Computed values

r²SCAN gives Ruddlesden-Popper TiEu$_2$O$_4$ a compression modulus of 153 GPa.
r²SCAN predicts that La4Au2O (Cmce) has an atomic volume of 27.2 Å3/atom.
r²SCAN predicts that the (110) surface of fcc La (Fm-3m) has a γ$_{surf}$ of 0.77 J/m2.
r2SCAN+rVV10 gives ordered BeSnAs$_{1.5}$P$_{0.5}$ (C2, #5) a formation energy from the elements of -0.26 eV per atom.